| Compound | Space group | System | Functional | Remark | Result |
|---|---|---|---|---|---|
| L12 TiCo₃ | Pm3̄m | ε_[111] = -0.75%, uniaxial | PBEsol+SOC | - | N(E) within ~0.2 eV of EF 1.336 states/eV per atom; maximum local spin moment 0.198 μB; largest magnitude of the atomic orbital moment μL 0.013 μB |
| CeAu₂Ga₂ | I4/mmm | - | PBEsol | - | mean atomic volume 19.6 Å^3/atom |
| Al₃B₅N₅P₃ | P3m1 | - | r2SCAN+D3(BJ) | - | mean atomic volume 10.5 Å^3/atom |
| CuCo₂Al₃ | I4/mmm | - | EAM (force field) | - | mean atomic volume 13.2 Å^3/atom |
| C₄H₂₄Cl₂N₈NiO₈Se₄ | P1̄ | lattice fixed to that of C₄H₂₄Cl₂N₈NiO₈S₄ | revPBE0 | - | maximum local spin moment 1.692 μB |
| Ca2ScPd4Ge3 | P-4m2 | - | MACE-MPA-0 (machine-learned potential) | - | B0 78 GPa |
| ordered Ta₀.₅Nb₀.₅S₂ | P2/m | - | LDA | - | mean atomic volume 18.5 Å^3/atom |
| orthorhombic copper germanate | - | strained +4.5% in shear between [001] and [100] | OFR2 | doubtful: the run may have ended in a false, metastable or unconverged electronic or spin state | N(E) within ~0.2 eV of EF 0.555 states/eV per atom; maximum local spin moment 0.000 μB |
| MnP-type nickel germanide | - | - | PBEsol | - | N(E) within ~0.2 eV of EF 0.300 states/eV per atom |
| Ti₃Mn₂Pd | P4/mmm | lattice fixed to that of Hf₃Mn₂Pd | PBEsol | doubtful: the average over energy may be far from the value at the Fermi level itself, and can even change the other way | N(E) within ~0.2 eV of EF 0.583 states/eV per atom |
| Cr2TaNbC4 | Imma | Imma order with 46% unlike pairs | PET-OMat-S (machine-learned potential) | - | energy difference ΔE with respect to the P2/m ordered configuration 5.846 meV per atom |
| FeSeSN3Cl2 | P-1 | - | TASK | - | net magnetization 0.38 μB per atom |
| CrRu₈ | I4/mmm | - | HSE06 | - | calculated band gap 0.00 eV |
| Mg₄ZrTaFe₂Rh₈ | I4/mmm | - | PBEsol | - | heat of formation -0.48 eV per atom |
| AuSnBi | F4̄3m | - | BEEF-vdW | - | heat of formation -0.02 eV per atom |
| Fe₂CrCSn | P4/mmm | biaxially strained by +2% in the (001) plane, cell otherwise fixed | MGGAC | - | net magnetization 1.22 μB per atom |